First-principles data

We ran r²SCAN on a neutral sodium vacancy defect (Vac_Na) in Na2TlPS4 (No. 121) (32-atom supercell) and found that its avg. 1NN radial relaxation around the defect (+ outward, − inward) is -0.040 angstrom and its largest host-atom relaxation distance is 1.824 angstrom.

When a CaPtGa2(010) slab (No. 63) (10.1 Å thick) is calculated with r²SCAN, the avg. NN distance rNN is 2.674 angstrom, the extent of the slab's atomic coordinates along the surface normal is 8.589 angstrom and the separation of the closest pair of atoms is 2.564 angstrom.

When a CoPd3(11-20) slab (No. 166) (8.1 Å thick) is calculated with GGA-PBEsol, the net magnetization is 0.7 μ_B/atom.

When neutral antisite rhodium on the nickel sublattice (Rh_Ni) in HfIrRhNi (No. 47) (pure-element reservoirs, 32-atom supercell) is calculated with HSE (remark: doubtful: it includes the strain energy of another functional's geometry), the defect formation enthalpy ΔHf is -0.7 eV.